First-principles data

crystal & symmetry & case & method & remark & result \\
\hline
short-circuited Pt(001)/BaTiO3(001)/Pt(001) capacitor with a tetragonal P4mm film & - & 17 cation planes thick, ending in TiO2, fcc Pt strained to fit the film, abrupt single-domain model & TASK on r²SCAN+rVV10 geometries & the same calculation in r2SCAN+rVV10 missed its lab check; carriers spilled into the film in r2SCAN+rVV10, so barriers and fields reflect a pinned band edge, not the interface; includes any change in the interface's bonding & switching-induced shift of the electron injection barrier (P away from minus toward the electrode) 0.74 eV \\
the gas-phase reaction IrCp(chd) → Ir(chd) + Cp & - & chd: 1,3-cyclohexadiene & PBE0-D3(BJ) & not checked against measurements & bond-breaking enthalpy at 298 K 521.9 kJ mol⁻¹; ΔS(298 K, 1 bar) for the reaction 220 J/(mol K) \\
gaseous Co(NH2)(chd) & - & name: amido(1,3-cyclohexadiene)cobalt & ωB97X-D3(BJ) & a ground state's spin is unsure & Co–N distance 1.828 angstrom; shortest center-to-ligand Co-C distance 2.049 angstrom; largest Co–C separation between centre and ligand 2.250 angstrom; N-Co-chd angle 153 degrees \\
Ga + Lu system (two neutral atoms in free space) & - & lowest-energy state found, classical scattering from the repulsive branch, as a function of c.m. collision energy & scalar-relativistic Hartree-Fock & not checked against measurements & momentum-transport cross section for collisions at 100 eV 4.55 Å²; momentum-transport cross section for collisions at 300 eV 2.84 Å²; momentum-transport cross section for collisions at 1000 eV 1.61 Å²; momentum-transport cross section for collisions at 3000 eV 0.905 Å² \\
clean (0001) facet of Ru & - & reaction HfCp2Cl2 → Hf(C5H5)2Cl* + Cl* (HfCp2Cl2 = dichlorobis(cyclopentadienyl)hafnium) at a full inhibitor layer of acetic acid (bound by AcOH → C2H3O2* + ½ H2; 7.6 per nm²), less one molecule per cell,, 1.57 nm² periodic slab model & r²SCAN+rVV10 & not checked against measurements; a product has no bond to the surface, and might desorb & reaction energy with the products still adsorbed, referenced to the separated reactants -0.20 eV \\
NiSi (nickel monosilicide) & Pnma & migration of the N interstitial, at the highest-energy transition state for diffusion along [100], N coordinated by 2 Si and 2 Ni & DFT (r2SCAN) & rough, from a coarse k-mesh & relaxation volume 10.4 Å³ \\
a-SiO2 & - & one N2 molecule, at the minimum-energy site of one simulation cell, centre 3.4 Å from the closest atom of the guest-free glass, closest contact N···O = 3.27 Å & r²SCAN on r²SCAN+rVV10 geometries & not checked against measurements; a learned potential made the glass & gas insertion energy E_ins (w.r.t. the free gas, negative for binding) -0.10 eV \\
amorphous InGaZnO4 & - & O atom (bonded to 1 In, 1 Ga and 1 Zn; 2.69 Å from the defect) at interstitial H (charge +1; as a hydroxyl; nearest metals Ga at 2.5 Å, Zn at 2.6 Å, Zn at 2.7 Å, In at 2.7 Å and Zn at 3.1 Å) & DFT (r2SCAN) & not checked against measurements; a learned potential made the glass; without the cell's charged background, about 0.2 eV higher per unit of positive charge; with the core hole its sign may differ & ΔE_B(O 1s, initial state) with respect to the pristine-film O average -0.67 eV; initial-state oxygen 1s core-electron binding energy minus that of the same atom without the defect 0.07 eV \\
antiparallel bilayer of PtS2 on GaS midway between AbbA BaC and AbbA CbA stacking & - & atomic planes listed from the bottom, A/B/C for anions, layers strained to share one in-plane unit cell & DFT-LDA & not checked against measurements & total energy relative to the AbbA BaC-stacked bilayer 13.41 meV per unit cell; interlayer distance between facing atomic planes 3.023 angstrom; electrostatic potential offset between vacuum plateaus (top minus bottom) -160.2 mV \\
extra O atom at an interstitial site near the amorphous HfO2/amorphous InGaZnO4 interface & - & 1.8 Å into the amorphous HfO2 from interface 1, bonded to 3 Hf at charge +2, bonded to 1 Ga + 2 Hf + 1 In at charge -2 & HISS & one site in one model; the defect moves or rebonds away from this site; not converged with the cell's size; the same calculation in HSE06 missed its lab check & trap energy E_T − E_V for the +2/0 transition, with respect to the a-InGaZnO4 valence band 2.16 eV \\
gas-phase reaction MoO2Br2 + HOSiH2OSiH2OH → MoO(OSiH2OSiH2OH)(OH)Br2 & - & second reactant: a molecular model of a pair of neighbouring silanols; surface modeled: silica & ωB97M-V//ωB97X-D3(BJ) & another of the model's groups binds in the highest saddle, which may lie too low & κ_Eckart (highest TS, 100 °C) 3.4; κ_Eckart (highest TS, 200 °C) 2.1; κ_Eckart (highest TS, 300 °C) 1.6; κ_Eckart (highest TS, 400 °C) 1.4 \\
the aqueous cleavage of the Si-O bond of Si(OH)3-OH by HF with HCl & - & 3 further explicit waters, etchant at 1 mol/L, its parts already together, an alternative to the lowest path found, associative path & PBE0-D3(BJ)/SMD//B3LYP-D4 & this method missed its lab check & effective activation Gibbs energy at 25 °C (maximum rise above the lowest preceding minimum, reactants included) 64.9 kJ mol⁻¹ \\
porous organosilicate glass (SiCOH) with two methyl groups to three Si (modelled as Si27C18O45H54) & - & one N2 molecule, at one cell's bottleneck, centred 2.82 Å from the nearest atom of the undisturbed glass, closest contact N to H 2.87 Å & r²SCAN on r²SCAN+rVV10 geometries & not checked against measurements; the glass is a bond-switching model; a lower path may be missing; the top is approximate, as no saddle converged & percolation barrier for permeation through the glass, measured from the free gas -0.02 eV; energy barrier for diffusion along the easiest path through the glass (highest point minus lowest-energy site) 0.02 eV \\
interstitial H near the interface of amorphous Al2O3 on amorphous InGa3Zn2O8 & - & 0.6 Å into the amorphous Al2O3 from interface 1, bonded to 1 O at charge +1, bonded to 2 O at charge -1 & hybrid DFT (HSE06) & one site in one model; the H stays a proton, with its electrons on the stack's own atoms; this method missed its lab check & isotropic 69Ga hyperfine parameter at the most spin-polarized atom in charge state 0 1608.3 MHz \\
TiN(111)/orthorhombic Hf0.5Zr0.5O2/TiN(111) stack with 5.6 additional O atoms per nm² & - & Ti atom (bonded to 1 H at 1.74 Å and 5 N at 2.14 to 2.20 Å; bonded to the added H; 2.3 Å into the electrode from the electrode's outer plane that the polarization points towards) at interstitial H (2.6 Å into the electrode from the electrode's outer plane that the polarization points towards) in a stack & PBEsol ΔSCF on r²SCAN geometries & atoms' shifts narrowly missed their lab check; one small model of the interface; the oxide has a head-to-head domain wall & Ti 2p3/2 core-level binding energy referenced to E_F and calibrated against one experimental peak 455.48 eV; Ti 2p XPS chemical shift from the mean line of the electrode interior in the defect-free stack -0.11 eV; Ti 2p core-level shift in the initial-state approximation, relative to the average for atoms inside the electrode in the absence of the defect -0.10 eV; screening term of ΔBE(Ti 2p) vs. avg. BE inside the electrode without the defect -0.01 eV \\
unsupported 8-cation-layer Hf0.5Zr0.5O2 (110) slab cleaved from the monoclinic P21/c phase & - & Hf and Zr occupying alternate planes, 2×1 surface unit cell, adsorbate-free & r²SCAN+rVV10 & not checked against measurements & surface energy γ (mean of both faces) 1.8 J/m^2; energy difference E − E_m (m: bulk monoclinic P21/c phase) 538.0 meV per cation; E_rel of the parent crystal (reference: bulk monoclinic P21/c) 0.4 meV per cation; vacuum-level difference ΔE_vac between the two sides (absolute value) 0.05 eV \\
TiN(111) with a complete O monolayer at the would-be N positions and 1/3 ML of H bound to O & - & O atom (bonded to 3 Ti of the surface) of reacted OH (split into O (on Ti) and H2O (with OH from the slab, with no bond to the surface)), surface coverage 1.08 nm⁻² & PBEsol ΔSCF on r²SCAN+rVV10 geometries & not checked against measurements; an idealized termination; other products may be lower & work-function-corrected O 1s binding energy shift vs. O with 2 bonded H neighbours in H2O vapour (Φ of the adsorbate-free surface added) -6.19 eV \\
simulation model 2 of a non-crystalline SiO2 layer over non-crystalline InGaZnO4 & - & O atom (bonded to 1 W at 1.74 Å and 1 Ga at 2.01 Å with an angle of 140°; bonded to the added W; 6.1 Å into the amorphous InGaZnO4 from the interface) at W on Ga's site with added H (charge +4; 5.9 Å into the amorphous InGaZnO4 from the interface) in a stack & HSE06 ΔSCF & atoms' shifts narrowly missed their lab check; one small model of the interface; includes a wider rearrangement of the stack & O 1s binding energy shift relative to the average inside the defect-free amorphous InGaZnO4 1.38 eV \\
oxygen adatom on a clean cobalt (0001) surface & - & coverage of 1.19 nm⁻² & r²SCAN+rVV10 & - & E_def,surf 0.14 eV; interaction energy between the distorted adsorbate and distorted surface -5.77 eV; E_ads,nl (nonlocal dispersion part of the adsorption energy) -0.11 eV; ΔE_ZPE on adsorption 0.08 eV; highest harmonic vibrational frequency of the adsorbate 566 cm-1 \\
a free-standing (010) film of 5 cation layers cut from θ (C2/m) Al2O3 & - & indexed on a 11.8 × 2.9 × 5.6 Å cell, bare & PBEsol on r²SCAN+rVV10 geometries & not checked against measurements & energy of the crystal that it was cut from relative to the bulk α (corundum, R-3c) phase 94.7 meV per cation \\
Σ77 (645)[11-2] symmetric tilt grain boundary in fcc Ir & - & - & DFT (r2SCAN) & not checked against measurements & ideal work of separation 4.07 J/m^2 \\
solid Nb2Cl10 & - & molecular crystal, space group C2/m, 3 formula units per primitive cell & rev-vdW-DF2 & this method missed its lab check on differences between like compounds; melting and decomposition are ignored; this functional's sublimation energies depend on the pseudopotentials & decadic logarithm of the saturation pressure p_sat in Pa at 0 °C -0.7; decadic logarithm of the saturation pressure p_sat in Pa at 25 °C 0.6; decadic logarithm of the saturation pressure p_sat in Pa at 50 °C 1.7; decadic logarithm of the saturation pressure p_sat in Pa at 100 °C 3.4; subl. temp. (VP = 1 mmHg) 335 K \\
CdAu3 & Pm-3m & - & r²SCAN + spin-orbit coupling & not checked against measurements & ρ₀ × λ, isotropic constant electron mean free path 9.04 ×10⁻¹⁶ Ω m² \\
amorphous 3:1:2 indium-gallium-zinc oxide & - & Zn atom (bonded to 4 O; 3.67 Å from the defect) at interstitial H (charge -1; as a hydroxyl; nearest metals Zn at 2.4 Å, Zn at 2.4 Å, Zn at 2.5 Å, In at 2.8 Å and In at 2.9 Å) & DFT (r2SCAN) & not checked against measurements; a learned potential made the glass; metals trap two of the electrons, and in HSE06 such forms are almost never as stable as charge +1; without the cell's charged background, about 0.2 eV higher per unit of positive charge; with the core hole its sign may differ & ΔE_B(Zn 1s, initial state) with respect to the pristine-film Zn average -0.41 eV; initial-state zinc 1s core-electron binding energy minus that of the same atom without the defect 0.02 eV \\